Computed values

[rev-vdW-DF2] alpha-ZnP2: energy of a P21/c polymorph relative to this structure = 0.000 eV atom⁻¹, energy of a P43212 polymorph relative to this structure = 0.000 eV atom⁻¹
[rev-vdW-DF2] NbCl5 in No. 12 (remark: has imaginary modes): energy of a P21/c polymorph relative to this structure = 0.002 eV atom⁻¹